DFT results

According to rev-vdW-DF2, Cd3Sn2PbAs3Sb3 [Cm] (remark: doubtful: it includes the strain energy of another functional's geometry) has an energy of mixing ΔE_mix (reference states: CdSnAsSb and CdPbAsSb, both in space group R3m) of -0.704 meV per atom.